We ran DFT-r2SCAN on substitutional Sn on the Zr site in amorphous ZrB2 (mean across local environments, one per site) (remark: not checked against measurements; a learned potential made the glass; some hops end in hardly any well; some hops differ from the host atom's; sites were chosen for an easy hop of the host's atom) and found that its Q − Q_self for the vacancy hop, with Zr as the self-diffusing atom (barrier difference less binding) is -1.03 eV.

We ran DFT-PBEsol on antipolar orthorhombic (Pbca) HfO2 with N on 3.12% of the anion sites and compensating vacancies on 1.56% of the O sites (clamped to the polar phase's (111) plane at 0% biaxial strain, in its own lowest orientation, Hf32O61N2 cell) (remark: not checked against measurements) and found that its shortest cell edge in the pseudocubic setting is 4.999 Å, its intermediate pseudocubic lattice parameter is 5.072 Å and its longest pseudocubic lattice constant is 5.216 Å.

We ran DFT-r2SCAN on monolayer Ga2SSe2 in the α-In2Se3 structure with atomic sequence Se–Ga–S–Ga–Se from bottom to top (in a form with both metals fourfold, on the polar form's lattice) (remark: not checked against measurements) and found that its energy difference ΔE with respect to the polar phase is -3.70 meV per 5-atom cell.

We ran DFT-r2SCAN on V2AlC (P63/mmc) (MAX phase, relaxed shear along [1-100] on (0001)) and found that its shortest V–Al bond length at peak stress among bonds present in the unstrained crystal is 2.63 Å, its longest V-Al distance at maximum stress among pairs that are neighbours in the undeformed lattice is 3.09 Å, its shortest V–C bond length at peak stress among bonds present in the unstrained crystal is 1.96 Å, its longest V-C distance at maximum stress among pairs that are neighbours in the undeformed lattice is 2.05 Å, its shortest interatomic distance d(Al–Al) at the highest stress for pairs that were neighbours before straining is 2.87 Å and its longest Al–Al bond length at peak stress (bonds as defined in the unstrained crystal) is 2.89 Å.

We ran rev-vdW-DF2 on P at a subsurface interstitial site of Ir(100) (areal phosphorus concentration 1.7 nm⁻², lowest-energy configuration with the atom 2.15–4.3 Å below the surface) (remark: this method missed its lab check on pure metals; the real surface reconstructs, unlike this one; a host atom moved far off its site; reference state: not fully relaxed) and found that its E_rel with respect to P_ads is 4.71 eV.

We ran harmonic transition-state theory on r2SCAN+rVV10//rev-vdW-DF2 on the surface reaction Mo((CH3)3CN)2Cl2(a) → Mo(CH3C(CH2)(CH3)N)((CH3)3CN)Cl2(a) + H(a) on Mo(110) with a preadsorbed Al density of 14.3 nm⁻² (1.75 nm² surface supercell) (remark: the same calculation in rev-vdW-DF2 missed its lab check on clean surfaces' barriers; an adsorbed state may be short-lived; it may split as it lands; may be too fast, as any rise to the separated fragments isn't counted) and found that its log10(k1/s⁻¹), forward step, T = 200 °C is 4.6, its log10(k1/s⁻¹), forward step, T = 300 °C is 6.1 and its log10(k1/s⁻¹), forward step, T = 400 °C is 7.1.

When a single Zn adatom on bare TaC(100) is calculated with rev-vdW-DF2 (remark: the same calculation in r2SCAN+rVV10 missed its lab check on metal adatoms), the adsorption energy referenced to the isolated gas-phase atom (negative if bound) is -0.484 eV.

When B in an interstitial position (B_i) in NbAl3 (I4/mmm) (ground-state configuration, B adjacent to 4 Al and 2 Nb, for B2H6 reacting to give dissolved B and free H2) is calculated with r2SCAN+rVV10 on rescaled r2SCAN geometries (remark: not checked against measurements), the E_sol (no ZPE) is 1.71 eV and the solution energy including r2SCAN zero-point energy is 1.40 eV.